DFT results

interstitial H in amorphous InGaZnO4 of low density (5.53 g/cm³) (168-atom sample no. 3) was studied in HSE06 + transition-state theory with r²SCAN prefactors (remark: a learned potential made the glass; the activation energy is too high, to judge by measurements; the highest saddle's energy is only estimated), where its log D (base 10, D in cm²/s) for the +1 charge state at 100 °C equals -19.2, its log D (base 10, D in cm²/s) for the +1 charge state at 200 °C equals -15.7, its log D (base 10, D in cm²/s) for the +1 charge state at 300 °C equals -13.5 and its log D (base 10, D in cm²/s) for the +1 charge state at 400 °C equals -11.9.